{"compound": "rhombohedral Mn3In3SnSbO12", "space_group": "R3", "method": "r2SCAN+U", "average volume per atom [Å³/atom]": 12.7}